* thermal ALD of CoSi2 on Co/Si-terminated CoSi2(110) from Co(acac)2, then SiH2I2, doses: 10 Pa for 2 s then 100 Pa for 10 s, with 5 s purges, acac: acetylacetonate: a mean-field microkinetic model on RPBE//rev-vdW-DF2 (worse than guessing on published processes) (remark: this model missed its lab check; the model has no sink for the precursor's carbon, so any that stays limits growth; no growth of CoSi2; that may be false, as this functional puts deposition too far uphill) net Co deposition per ALD cycle at 100 °C 0.00 atoms/nm², net Si deposition per ALD cycle at 100 °C 0.00 atoms/nm², net Co deposition per ALD cycle at 200 °C 0.00 atoms/nm², net Si deposition per ALD cycle at 200 °C 0.00 atoms/nm², net Co deposition per ALD cycle at 300 °C 0.00 atoms/nm², net Si deposition per ALD cycle at 300 °C 0.0082 atoms/nm²